DFT results

Rb2Au2P2S6 (C2/m) by r²SCAN+rVV10 => ΔE(VB1–VB2) 0.16 eV